DFT results

Zr₄NiGe in P4/mcc, at 6 GPa; PBEsol+DMFT; maximum PM-phase persistent d-shell moment: 0.028 Bohr magnetons; maximum instantaneous local moment of a d shell: 1.047 Bohr magnetons; quasiparticle mass enhancement: 1.018
Co₂Al₃ in P3̄m1, -2% biaxial strain in the (11-20) plane; PBEsol+DMFT; maximum PM-phase persistent d-shell moment: 0.156 Bohr magnetons; maximum instantaneous local moment of a d shell: 1.320 Bohr magnetons; quasiparticle mass enhancement: 1.308